DFT results

DFT (PBEsol) predicts that CsBe4As3 (space group P4/mmm, no. 123) has a lowest zone-center optical phonon frequency (negative if imaginary) of 60.87 cm⁻¹.

DFT (PBEsol) predicts that NiAg3O6 (space group Cmmm, no. 65) has a lowest zone-center optical phonon frequency (negative if imaginary) of 62.94 cm⁻¹.

DFT (PBEsol) gives Ir7Cd (space group Fm-3m) a lowest zone-center optical phonon frequency (negative if imaginary) of 69.39 cm⁻¹.

r2SCAN meta-GGA predicts that Co5Al3 (space group P3m1, no. 156) (remark: doubtful) has a lowest zone-center optical phonon frequency (negative if imaginary) of 45.23 cm⁻¹.

r2SCAN meta-GGA predicts that CrIn12 (space group Im-3, no. 204) (remark: not the ground state) has a lowest zone-center optical phonon frequency (negative if imaginary) of 43.86 cm⁻¹.

PET-MAD-S 1.6 (machine-learned potential) gives Ta3MoSi2 (space group Fmm2, no. 42) a lowest zone-center optical phonon frequency (negative if imaginary) of 115.1 cm⁻¹.

DFT (PBEsol) predicts that YCrCo6 (space group P4/mmm, no. 123) (remark: doubtful) has a lowest zone-center optical phonon frequency (negative if imaginary) of 90.34 cm⁻¹.

MACE-MPA-0 (machine-learned potential) predicts that Sr2MgPb3 (space group Cm, no. 8) has a lowest zone-center optical phonon frequency (negative if imaginary) of 34.26 cm⁻¹.

DFT (PBEsol) gives ordered AlSb0.5As0.5 (space group R-3m, no. 166) a lowest zone-center optical phonon frequency (negative if imaginary) of 33.13 cm⁻¹.

SevenNet-0 (machine-learned potential) predicts that Mn5Al2 (space group R-3m, no. 166) has a lowest zone-center optical phonon frequency (negative if imaginary) of 27.30 cm⁻¹.

DFT (PBEsol) gives Ga3Al2P2Sb3 (space group I-4m2, no. 119) a lowest zone-center optical phonon frequency (negative if imaginary) of 46.14 cm⁻¹.

PET-MAD-S 1.6 (machine-learned potential) predicts that LaAgSbF (space group P4/nmm, no. 129) has a lowest zone-center optical phonon frequency (negative if imaginary) of 58.56 cm⁻¹.

r2SCAN+D3(BJ) gives C8H5ClN4 (space group P-1, no. 2) (at 4.5 gigapascals) a lowest zone-center optical phonon frequency (negative if imaginary) of 41.24 cm⁻¹.

PET-MAD-S 1.6+D3(BJ) (machine-learned potential) predicts that C14H14N4O4 (space group P-1, no. 2) has a lowest zone-center optical phonon frequency (negative if imaginary) of 56.10 cm⁻¹.

SevenNet-0 (machine-learned potential) predicts that Li3NiO2 (space group P42/mnm, no. 136) has a lowest zone-center optical phonon frequency (negative if imaginary) of -189.6 cm⁻¹.

SevenNet-l3i5+D3(BJ) (machine-learned potential) gives Na2H4InO4Br (space group P4/nmm, no. 129) a lowest zone-center optical phonon frequency (negative if imaginary) of 65.90 cm⁻¹.

AM05 predicts that CsLi2Br3 (space group P-4m2, no. 115) has a lowest zone-center optical phonon frequency (negative if imaginary) of 45.77 cm⁻¹.

DFT-LDA predicts that Ga3Se3S (space group R-3m) has a lowest zone-center optical phonon frequency (negative if imaginary) of 39.87 cm⁻¹.

PET-OMat-S (machine-learned potential) gives H4MnSb3NS6 (space group R3, no. 146) a lowest zone-center optical phonon frequency (negative if imaginary) of 53.43 cm⁻¹.

rVV10 gives C5H11NO2 (space group P21/c) (at 6 GPa) a lowest zone-center optical phonon frequency (negative if imaginary) of 39.11 cm⁻¹.

PET-OMat-S (machine-learned potential) gives CsNa2P (space group Pmmn, no. 59) a lowest zone-center optical phonon frequency (negative if imaginary) of 39.14 cm⁻¹.

r2SCAN meta-GGA predicts that Hf2ZrCo3 (space group P4/mmm, no. 123) (remark: doubtful) has a lowest zone-center optical phonon frequency (negative if imaginary) of 74.41 cm⁻¹.

PET-OMat-S (machine-learned potential) predicts that Cd4Hg4Se7Te (space group Pmm2, no. 25) has a lowest zone-center optical phonon frequency (negative if imaginary) of 19.72 cm⁻¹.

DFT-LDA predicts that an isolated sheet of ordered SnS0.5Se0.5 has a lowest zone-center optical phonon frequency (negative if imaginary) of 50.48 cm⁻¹.